First-principles data

DFT (r2SCAN) gives Ta$_{5}$CrFe$_{4}$ (space group P4/mmm) (remark: metallic, and in good metals electrons carry most of the heat) a B/G of 2.41, a longitudinal wave velocity of 4.94 km/s, a shear-wave speed c$_{s}$ of 2.55 km/s, a v$_{m}$ of 2.86 km/s, a θ$_{D}$ of 350 K and a glass limit of κ$_{lat}$ of 0.94 W/m·K. DFT (r2SCAN) gives RbHgF5 (space group C2/m) a B/G of 2.37, a longitudinal wave velocity of 2.56 km/s, a shear-wave speed c$_{s}$ of 1.33 km/s, a v$_{m}$ of 1.49 km/s, a θ$_{D}$ of 169 K and a glass limit of κ$_{lat}$ of 0.42 W/m·K. HSE06+SOC predicts that Cu$_{2}$ZnSnSe$_{3}$S (space group Cm) has an electron band mass of 0.12 mₑ. DFT (r2SCAN) gives CaPa(PO$_{4}$)$_{2}$ (space group P$\bar{1}$) a Ca-site V$_{zz}$ of 2.00 ×10²¹ V/m², a η$_{Q}$(Ca) of 0.38, a magnitude of e²qQ/h at the Ca site of 1.98 MHz and a highest pure quadrupole resonance frequency of calcium of 0.418 MHz. r2SCAN+U+rVV10 predicts that MgCr$_{2}$F$_{12}$ (space group P$\bar{1}$) has a modulus of rigidity of 15.8 GPa, an E-modulus of 38.4 GPa, a lateral contraction ratio ν of 0.21, a crystallographic density D$_{x}$ of 3.36 g cm⁻³, an incompressibility K of 21.9 GPa and a universal anisotropic index of 1.1. DFT (r2SCAN) predicts that Ti$_{4}$Ni$_{2}$C (space group Fd$\bar{3}$m) has a real part ε$_{1}$ of the complex permittivity for 633 nm light of 10 and an ε″(633 nm) of 15. DFT (r2SCAN) predicts that Cs$_{3}$ReF$_{8}$ (space group P6$_{3}$mc) has a magnitude of e²qQ/h at the Re site of 634 MHz and a highest pure quadrupole resonance frequency of rhenium of 190 MHz. r2SCAN+rVV10 shifted to the HSE06 gap gives Tl$_{2}$PuBr$_{6}$ (space group P$\bar{3}$1m) a theoretical offset of the absorption onset above the band gap of 0.49 eV, an energy at which direct absorption first reaches 10 per micrometre of 2.86 eV, a coefficient of direct absorption for 589 nm light of 4.6 per μm and a limiting efficiency of a 0.5-micrometre-thick solar cell based on the direct absorption spectrum of 18.2 %. DFT (r2SCAN) gives Sr$_{2}$TiO$_{3}$F$_{2}$ (space group P4/nmm) a C$_{11}$ of 178 GPa, a C$_{12}$ of 72.7 GPa, a C$_{13}$ of 75.5 GPa, a C$_{33}$ of 115 GPa, a C$_{44}$ of 39.8 GPa and a C$_{66}$ of 69.7 GPa. r2SCAN+SOC gives Ba$_{2}$CdO$_{2}$Br$_{2}$ (space group C2/m) a spin splitting of the valence band of 0.00 meV, a VB spin-splitting coefficient α of 0.00 eV Å, a spin-orbit-induced spin splitting in the conduction band of 0.00 meV and a conduction band spin splitting parameter α$_{c}$ of 0.00 eV Å. DFT (r2SCAN) predicts that ScOF (space group P2$_{1}$/c) has a hole effective mass m$_{h}$* normal to the (001) plane of 1.3 mₑ, a b-axis hole mass m$_{h}$,b of 5.6 mₑ and an a-axis hole mass m$_{h}$,a of 27 mₑ. DFT (r2SCAN) predicts that La3CuGa10 (space group Pmmm) has an electron occupation of the 5d subshell per lanthanum atom of 2.1, an occupied La 5d band center relative to the Fermi level of -2.17 eV, an electron occupation of the 4f subshell per lanthanum atom of 0.1, an occupied La 4f band center relative to the Fermi level of -1.61 eV, an electron occupation of the 3d subshell per copper atom of 9.7 and an occupied Cu 3d band center relative to the Fermi level of -3.87 eV.